First-principles data

formula  symmetry  case  functional  remark  result
TiMnCa2O6  P2_1/c  -  r2SCAN+U  without scattering by spins  κph,a (300 K, r2SCAN+U BTE) 6.92 W m-1 K-1; b-axis lattice thermal conductivity κl at T = 300 K from Boltzmann transport theory at the r²SCAN+U level 6.76 W m-1 K-1; r²SCAN+U Boltzmann transport lattice thermal conductivity κ_lat along [001] at 300 K 7.21 W m-1 K-1; largest eigenvalue of κ_lat (r2SCAN+U, phonon BTE, T = 300 K) 7.53 W m-1 K-1; average κL at 300 K without isotope scattering (r2SCAN+U, phonon BTE) 7.09 W m-1 K-1
Ca2RuGa3  P63/mmc  -  phonons alone in r2SCAN, at 300 K  -  electron MFP at 300 K (r²SCAN, incl. SOC correction if any) 3.5 nm; resistivity due to phonon scattering at 300 K, calculated with the r2SCAN functional and any correction for spin-orbit interaction 60.82 μΩ cm
MoTeS  P-3m1  temperature: 300  HSE06+D3  -  c-axis lattice thermal conductivity at 300 K from the Boltzmann transport equation with HSE06 3.77 W m-1 K-1
NbCrO5  P4/n  -  r2SCAN+U+rVV10  -  maximum on-site magnetic moment 0.85 μ_B; magnetic polarization J 0.13 T; abs((N_↑ − N_↓)/(N_↑ + N_↓)) at EF 100 %; FM stabilisation energy against the most favourable competing order 11 meV per magnetic atom
Pd6MnSb  P4/mmm  -  r²SCAN  the magnetic order is undecided  maximum on-site magnetic moment 4.27 μ_B; magnetic polarization J 0.00 T; abs((N_↑ − N_↓)/(N_↑ + N_↓)) at EF 0.00 %; FM stabilisation energy against the most favourable competing order -7 meV per magnetic atom
stannic oxide (SnO2)  Fdd2  -  r²SCAN  -  net spin moment 0.00 μB/atom
ilmenite-type zinc metatitanate(0001)  R-3  -  r2SCAN+rVV10  -  ionisation energy 6.61 eV
AlLa3O6  R-3  -  G₀W₀@r2SCAN, with spin-orbit coupling where it matters, averaged at 300 K, over all directions  -  average hole effective mass (G0W0) 6.20 m₀
Li3Sn4Se8  R-3m  (01-12) surface  r2SCAN+rVV10  -  surface formation energy 0.43 J m-2
Cd2HgTe3  Cc  -  AMSET without the carriers' screening of phonons (r2SCAN's bands fitted to HSE06's, with spin-orbit coupling)  -  Fröhlich scattering fraction for holes in the impurity-free crystal at 300 K 95 %; AMSET p-type PF_best/PF_worst at 300 K and the optimal doping for the best axis 1.1; AMSET best-axis power factor S²σ at optimal hole doping at 300 K 7.6 μW/(cm K²); AMSET-predicted p-type electrical conductivity at a carrier density of 10¹⁹ cm⁻³ and T = 300 K 66 S/cm; AMSET carrier mobility at a p-type doping level of 10¹⁹ cm⁻³ and T = 300 K 41 cm² V⁻¹ s⁻¹
VNb2C3  C2/m  -  r²SCAN  -  bulk elastic modulus 283 GPa
olivine cadmium orthogermanate  -  -  r²SCAN  -  largest eigenvalue of κ_lat (r2SCAN, phonon BTE, T = 300 K) 4.82 W m-1 K-1
Nb5Ta6  C2/m  -  r2SCAN+rVV10, for the best-conducting or the mean polarisation  above a zero of ε1 at 2.12 eV that is too damped to count  ħω_p of the lowest plasmon (most conductive polarisation or polarisation average) 21.75 eV
In3SbTe2  I4/mmm  spin-orbit: if heavy  Eliashberg theory (on r2SCAN's linear response, with PBEsol's spin-orbit correction)  -  clean-limit coherence length (r2SCAN, with any SOC correction) 2119 nm; λep⟨(ħω)²⟩ in r²SCAN, including any correction for spin–orbit coupling 52 meV²
ZnBe3Te4  I-42m  -  r²SCAN  -  density 5.21 g/cm^3; E_coh 3.22 eV atom⁻¹
ilmenite-type MgGeO3  R-3  temperature: 300  HSE  -  c-axis lattice thermal conductivity at 300 K from the Boltzmann transport equation with HSE06 13.66 W m-1 K-1